| Formula | Theory | Shortest bond from adsorbate N to surface W [Å] | Shortest bond from adsorbate Si to surface W [Å] | Shortest bond from adsorbate H to surface W [Å] | C-N bond length within the adsorbate [Å] | N-Si bond length within the adsorbate [Å] | Longest Si-H bond length within the adsorbate [Å] |
|---|---|---|---|---|---|---|---|
| adsorbed SiH2N(CH3)2 on W(110) | rev-vdW-DF2 | 2.28 | 2.52 | 1.86 | 1.48 | 1.87 | 1.69 |